Simulation summary

| Crystal | Symmetry | Functional | net magnetization [Bohr magnetons per atom] |
|---|---|---|---|
| RbAlTaO$_3$F$_3$ | Ima2, No. 46 | DFT (r2SCAN) | 0.00 |
| titanium molybdenum nitride (TiMoN$_2$) | R$\bar{3}$m, No. 166 | DFT (r2SCAN) | 0.00 |
| tungsten manganese boride (WMn$_2$B$_4$) | Immm, No. 71 | DFT (r2SCAN) | 0.60 |
| niobium nickel phosphide (NbNiP) | Pnma, No. 62 | DFT (r2SCAN) | 0.00 |
| thallium titanium oxide (Tl$_2$TiO$_5$) | C2/m, No. 12 | hybrid DFT (HSE06) | 0.00 |
| Sr(HS2)(SH) | P21 | r2SCAN+rVV10 | 0.00 |
| Rb$_3$NbTeS$_3$ | P1, No. 1 | r2SCAN+rVV10 | 0.00 |
| NaBa$_7$MnMo$_7$O$_{32}$ | P$\bar{4}$, No. 81 | r2SCAN+rVV10 | 0.00 |